Calculated properties

According to DD-r2SCANH, KCl3 (space group Pbca) has a calculated band gap of 5.5 eV.
According to r2SCAN+rVV10, Pb₂SeI₂ (space group P3̄m1) has a formation energy of -0.7 eV per atom.